DFT results

Q: What does r2SCAN give for monoclinic Al₃Ga₄ (C2/m)?
A: The resistivity–mean free path product along the worst axis is 8.43 ×10⁻¹⁶ Ω m².

Q: What does r2SCAN give for tetragonal Zn₂Pd₉Mg (P4/mmm)?
A: The main component Vzz of the EFG tensor at Mg is 0.04 ×10²¹ V/m², the main component Vzz of the EFG tensor at Zn is -0.11 ×10²¹ V/m², the Zn quadrupolar asymmetry parameter ηQ is 0.00, the modulus of the zinc nuclear quadrupole coupling e²Qq/h is 0.316 MHz and the Zn NQR frequency ν_NQR (highest line) is 0.095 MHz.